Formula, Space group, Case, Functional, Remark, Result
TiWSi4, Amm2, -2.4% biaxial strain in the (001) plane, TPSS, -, cell volume per atom 13.5 Å³/atom
V₆SiAs, "Pm-3, no. 200", under uniaxial strain of -1% in the [001] direction, PBE, -, cell volume per atom 13.1 Å³/atom
W2Mo2Se3Te5, Pm, +1.5% uniaxial strain along [010], PBE+D3(BJ), -, electronic DOS in a window of about ±0.4 eV centered on the Fermi energy 0.333 states/eV per atom; E_strain 1.382 meV per atom; uniaxial stress (tension positive) 1.513 GPa
CdPbBr₄, -, "2D slab, under an in-plane biaxial strain of -0.5%", HSE06, -, calculated direct band gap 4.575 eV
Co₇Fe, "Fmmm, no. 69", -, MACE-MPA-0 (machine-learned potential), -, Voigt–Reuss–Hill shear modulus 80.39 GPa; VRH-averaged elastic modulus E 209.6 GPa
SnTiS₄, "Imma, no. 74", -, PBE, -, cell volume per atom 22.5 Å³/atom
CrMoW₂C₄, "Pmm2, no. 25", "Pmm2-ordered, unlike-pair fraction 67%", LDA, doubtful: it includes the strain energy of another functional's geometry, relative energy taking the Pmm2 atomic ordering with 44% unlike-species pairs as zero -7.384 meV per atom
CuPt-ordered InGaAs2, R3m, -0.5% biaxial strain in the (0001) plane, PBE, -, strain perpendicular to the (0001) plane 0.249 %
NiCo₂, "Cm, no. 8", -, EAM (force field), -, cell volume per atom 11.5 Å³/atom
Hf₂CN, "R-3m, no. 166", "(0001) biaxial strain, ε = -0.5%", PBEsol, -, electronic DOS in a window of about ±0.2 eV centered on the Fermi energy 0.226 states/eV per atom; E_strain 1.083 meV per atom; avg. in-plane stress (+ = tension) -2.866 GPa
CrNiAs6P2, P-31c, -, PBE, -, max. atomic spin moment m_s 0.000 μB
InBN₂, "P-62m, no. 189", -, LDA, -, CBM effective mass 0.25 mₑ